We ran RPBE on rescaled r²SCAN geometries on O in an interstitial position in Nb-Al compound NbAl3 in I4/mmm (P_O2 = 1 bar, solid solution only, compounds not considered) (remark: not checked against measurements; beyond the dilute limit, so only a formal value) and found that its base-10 logarithm of the solid solubility of oxygen at 100 °C in atoms per matrix atom is 9.8, its base-10 logarithm of the solid solubility of oxygen at 400 °C in atoms per matrix atom is 3.4 and its base-10 logarithm of the solid solubility of oxygen at 800 °C in atoms per matrix atom is 0.5.
We ran PBEsol on rescaled r²SCAN geometries on O trapped at a vacancy in Cu in Fm-3m (vacancies in equilibrium, under 1 bar of O2, if no compound forms) (remark: not checked against measurements) and found that its base-10 logarithm of the solid solubility of oxygen at 100 °C in atoms per matrix atom is -10.2, its base-10 logarithm of the solid solubility of oxygen at 400 °C in atoms per matrix atom is -7.1 and its base-10 logarithm of the solid solubility of oxygen at 800 °C in atoms per matrix atom is -5.6.
When O in an interstitial position in Rh-Al compound RhAl in Pm-3m (p(H2O) = p(H2) = 1 bar, assuming no compound formation) is calculated with r²SCAN (remark: not checked against measurements), the base-10 logarithm of the solid solubility of oxygen at 100 °C in atoms per matrix atom is -37.0, the base-10 logarithm of the solid solubility of oxygen at 400 °C in atoms per matrix atom is -21.2 and the base-10 logarithm of the solid solubility of oxygen at 800 °C in atoms per matrix atom is -13.8.
When vacancy-trapped oxygen in Ru in P6_3/mmc (equilibrium vacancies, 1 bar H2O + 1 bar H2, compound formation excluded) is calculated with r²SCAN (remark: not checked against measurements), the base-10 logarithm of the solid solubility of oxygen at 100 °C in atoms per matrix atom is -52.0, the base-10 logarithm of the solid solubility of oxygen at 400 °C in atoms per matrix atom is -29.6 and the base-10 logarithm of the solid solubility of oxygen at 800 °C in atoms per matrix atom is -19.1.
When vacancy-trapped oxygen in V in Im-3m (exposed to O2 gas at 1 bar, equilibrium vacancy population, compound formation suppressed) is calculated with r²SCAN (remark: not checked against measurements; run without spin, though r2SCAN would give the crystal moments; beyond the dilute limit, so only a formal value), the base-10 logarithm of the solid solubility of oxygen at 100 °C in atoms per matrix atom is 30.3, the base-10 logarithm of the solid solubility of oxygen at 400 °C in atoms per matrix atom is 15.0 and the base-10 logarithm of the solid solubility of oxygen at 800 °C in atoms per matrix atom is 8.0.
When O in an interstitial position in Pt-Al compound PtAl2 in Fm-3m (p(H2O) = p(H2) = 1 bar, assuming no compound formation) is calculated with RPBE on rescaled r²SCAN geometries (remark: not checked against measurements; a lower, broken-up form of the interstitial isn't counted), the base-10 logarithm of the solid solubility of oxygen at 100 °C in atoms per matrix atom is -13.7, the base-10 logarithm of the solid solubility of oxygen at 400 °C in atoms per matrix atom is -8.1 and the base-10 logarithm of the solid solubility of oxygen at 800 °C in atoms per matrix atom is -5.3.
When interstitial O in Hf in P63/mmc (under 1 bar of O2, if no compound forms) is calculated with RPBE on rescaled r²SCAN geometries (remark: the same calculation in r2SCAN missed its lab check on heats of solution; beyond the dilute limit, so only a formal value), the base-10 logarithm of the solid solubility of oxygen at 100 °C in atoms per matrix atom is 62.5, the base-10 logarithm of the solid solubility of oxygen at 400 °C in atoms per matrix atom is 32.6 and the base-10 logarithm of the solid solubility of oxygen at 800 °C in atoms per matrix atom is 18.8.
When O in an interstitial position in W in Im-3m (P_O2 = 1 bar, solid solution only, compounds not considered) is calculated with r²SCAN (remark: this method missed its lab check on heats of solution), the base-10 logarithm of the solid solubility of oxygen at 100 °C in atoms per matrix atom is -16.6, the base-10 logarithm of the solid solubility of oxygen at 400 °C in atoms per matrix atom is -11.1 and the base-10 logarithm of the solid solubility of oxygen at 800 °C in atoms per matrix atom is -8.5.
When interstitial O in TiAlN2 in I41/amd (O takes a site of N and pushes that atom out, under 1 bar of O2, if no compound forms) is calculated with RPBE on rescaled r²SCAN geometries (remark: not checked against measurements), the base-10 logarithm of the solid solubility of oxygen at 100 °C in atoms per matrix atom is -15.8, the base-10 logarithm of the solid solubility of oxygen at 400 °C in atoms per matrix atom is -10.9 and the base-10 logarithm of the solid solubility of oxygen at 800 °C in atoms per matrix atom is -8.5.
When O in an interstitial position in Ru-Al compound RuAl in Pm-3m (P_O2 = 1 bar, solid solution only, compounds not considered) is calculated with RPBE on rescaled r²SCAN geometries (remark: not checked against measurements; beyond the dilute limit, so only a formal value), the base-10 logarithm of the solid solubility of oxygen at 100 °C in atoms per matrix atom is -1.2.
We ran r²SCAN on interstitial O in CoAl in Pm-3m (under 1 bar each of H2O and H2, if no compound forms) (remark: not checked against measurements; run without spin, though r2SCAN would give the crystal moments) and found that its base-10 logarithm of the solid solubility of oxygen at 100 °C in atoms per matrix atom is -34.6, its base-10 logarithm of the solid solubility of oxygen at 400 °C in atoms per matrix atom is -19.8 and its base-10 logarithm of the solid solubility of oxygen at 800 °C in atoms per matrix atom is -12.8.
When interstitial O in Ni3Al in Pm-3m (under 1 bar each of H2O and H2, if no compound forms) is calculated with PBEsol on rescaled r²SCAN geometries (remark: not checked against measurements; run without spin, though r2SCAN would give the crystal moments), the base-10 logarithm of the solid solubility of oxygen at 100 °C in atoms per matrix atom is -30.0, the base-10 logarithm of the solid solubility of oxygen at 400 °C in atoms per matrix atom is -17.6 and the base-10 logarithm of the solid solubility of oxygen at 800 °C in atoms per matrix atom is -11.7.